DFT results

Calculations on a Zn atom (bonded to 4 O; 3.37 Å from the defect) at an O vacancy holding one H (charge +1; as H on metal; the missing O was bonded to 2 Ga and 1 Zn; nearest metals Ga at 1.7 Å, Ga at 1.8 Å, Zn at 3.4 Å, Ga at 3.9 Å and In at 3.9 Å) in amorphous InGaZnO4 of low density (5.24 g/cm³) with r²SCAN (remark: such values missed their lab check; a learned potential made the glass) yield a quadrupole coupling C_Q of ⁶⁷Zn of 22.5 MHz and a field-gradient asymmetry η of 0.62.
Calculations on a Zn atom (bonded to 4 O; 4.00 Å from the defect) at an O vacancy holding one H (charge -1; as H on metal; the missing O was bonded to 2 In and 2 Zn; nearest metals Zn at 1.5 Å, Zn at 2.1 Å, In at 2.5 Å, In at 2.5 Å and In at 2.9 Å) in amorphous multicomponent oxide with In, Ga and Zn cations in a mole ratio of 2:1:1 with HSE06 on r²SCAN geometries (remark: such values missed their lab check; a learned potential made the glass; it may ionize in a larger cell; metals trap two of the electrons, and in HSE06 such forms are almost never as stable as charge +1; includes a lasting rearrangement of the glass) yield a quadrupole coupling C_Q of ⁶⁷Zn of -18.0 MHz.
Calculations on a Zn atom (neighbours O at 1.91, 1.95 and 2.01 Å; H at 1.66 Å; nearest metal Ga at 2.76 Å; 1.5 Å from the defect) at an O vacancy holding one H (charge +1; as H on metal; the missing O was bonded to 1 Ga and 3 Zn; nearest metals Zn at 1.5 Å, Zn at 2.1 Å, Zn at 2.1 Å, Ga at 2.4 Å and Zn at 3.4 Å) in amorphous Ga-Zn oxide (Ga:Zn = 1:5) with r²SCAN (remark: such values missed their lab check; a learned potential made the glass) yield a quadrupole coupling C_Q of ⁶⁷Zn of 15.9 MHz and a field-gradient asymmetry η of 0.80.
With HSE06 on r²SCAN geometries, we obtain for a Zn atom (bonded to 5 O; 3.41 Å from the defect) at an O vacancy (charge 0; the missing O was bonded to 2 In and 2 Zn; nearest metals Zn at 1.7 Å, In at 2.2 Å, In at 2.6 Å, Zn at 3.0 Å and Ga at 3.1 Å) in amorphous multicomponent oxide with In, Ga and Zn cations in a mole ratio of 1:1:2 (remark: such values missed their lab check; a learned potential made the glass) a quadrupole coupling C_Q of ⁶⁷Zn of 29.9 MHz.